| compound | system | method | remark | mixing enthalpy ΔH_mix with respect to GeBiSbTe4 and GeBiSbSe4 in the same 2D structure [meV/atom] |
|---|---|---|---|---|
| BiGeSbSe3Te | freestanding sheet | LAK | doubtful: the cell and its end members may not have kept one structure | 11.78 |